Crystal; System; Functional; Remark; Isotropic HFC a_iso for cobalt-59 [MHz]; Anisotropic ⁵⁹Co hyperfine parameter b (A∥ = a + 2b) [MHz]
3C-SiC; Co dopant on a Si site, 3C polytype, charge -2, spin 3/2, about Td symmetry, nucleus: Co with 4 C at 2.02 Å, part of the defect and with the most spin; PBEsol on HSE06 geometries; "transition-metal guests' couplings missed their lab check; the orbital term is left out, and may be large"; -37.3; 0.00